First-principles data

* NbW5Mo4(101) [P4/mmm], film thickness 12.4 Å: r²SCAN surface energy γ 3.77 J/m2
* Ca2Au3Zn6(10-10) [P-62m], film thickness 19.8 Å: r2SCAN+SOC (remark: doubtful: it includes the strain energy of another functional's geometry) surface energy γ 1.02 J/m2
* Au5Cu4Ge [P4/mmm], (110) surface, 8.8 Å film: HSE (remark: doubtful: it includes the strain energy of another functional's geometry) surface energy γ 0.92 J/m2
* stannite Ag2CdGeSe4(100), film thickness 8.8 Å: r²SCAN surface energy γ 0.59 J/m2